With hybrid DFT (HSE06), we obtain for an adatom of Sn on free-standing monolayer GaS (remark: such sites, shapes and spins missed their lab check) a height of the Sn atom above the sheet's outer atomic plane (charge +1) of 2.10 Å, a Bader charge of the Sn atom (charge +1) of 0.72 e, a net spin moment (charge 0) of 2 μB, a distance from the Sn atom to its nearest neighbour, S (charge 0) of 2.69 Å, a height of the Sn atom above the sheet's outer atomic plane (charge 0) of 2.64 Å and a Bader charge of the Sn atom (charge 0) of 0.12 e.